DFT results

With r2SCAN, we obtain for indium arsenate (Pbcn) a high-frequency dielectric constant ε_∞ (r2SCAN) of 3.99.